PBEsol gives Al on the Ga site in Mn2ZnGa (P4/mmm) (1 in 8) a density of states N(E) averaged over approximately E_F ± 0.4 eV of 0.583 states/eV per atom, a spin polarisation in the vicinity of the Fermi level of -28.00 %, a M_tot per cell of 41.37 μB and a maximum spin magnetic moment on a single atom of 2.651 μB.
GAM gives Sc substituting for Pt in Pt2CuAl (P4/mmm) (1 in 16) a density of states N(E) averaged over approximately E_F ± 0.4 eV of 0.328 states/eV per atom.
OFR2 gives 211 MAX phase V2AlC a density of states N(E) averaged over approximately E_F ± 0.4 eV of 0.561 states/eV per atom.
PBEsol gives a neutral vacant Pd site (next to 10 Ag and 2 Pd) in Pd3Ag5 (Cmmm) (32-atom cell) a density of states N(E) averaged over approximately E_F ± 0.4 eV of 0.410 states/eV per atom.
WC predicts that Bi on the Sb site in Pt5SnSb (P4/mmm) (1 in 4) has a density of states N(E) averaged over approximately E_F ± 0.4 eV of 0.415 states/eV per atom.
LDA gives a neutral O interstitial in Li2WF6 (P-31m) (27-atom cell) a density of states N(E) averaged over approximately E_F ± 0.4 eV of 0.581 states/eV per atom.
BEEF-vdW predicts that B11 TiAu (P4/nmm) has a density of states N(E) averaged over approximately E_F ± 0.4 eV of 0.618 states/eV per atom.
PBEsol gives Ni on the Cr site in Mo2CrMn3 (R-3m) (1 in 4) a density of states N(E) averaged over approximately E_F ± 0.4 eV of 1.272 states/eV per atom.
r2SCAN predicts that Fe5Co6Si (Immm) has a density of states N(E) averaged over approximately E_F ± 0.4 eV of 0.384 states/eV per atom, a spin polarisation in the vicinity of the Fermi level of -27.35 %, an arithmetic mean of the Voigt and Reuss shear moduli of 119.9 GPa, a Hill-averaged Young's modulus of 300.9 GPa, a maximum spin magnetic moment on a single atom of 3.143 μB and a ν (Hill average) of 0.255.
optB88-vdW predicts that As substituting for Ge in Sc2Rh5B2Ge (P4/mbm) (1 in 4) has a density of states N(E) averaged over approximately E_F ± 0.4 eV of 0.279 states/eV per atom.
r2SCAN gives Sr3MnN3 (P6_3/m) a density of states N(E) averaged over approximately E_F ± 0.4 eV of 0.353 states/eV per atom, a spin polarisation in the vicinity of the Fermi level of 78.81 % and a maximum spin magnetic moment on a single atom of 1.381 μB.
PBEsol gives Co on the Ru site in MoRu2Ni (P4/mmm) (1 in 16) a density of states N(E) averaged over approximately E_F ± 0.4 eV of 0.839 states/eV per atom, a spin polarisation in the vicinity of the Fermi level of 0.14 %, a M_tot per cell of 1.548 μB and a maximum spin magnetic moment on a single atom of 1.013 μB.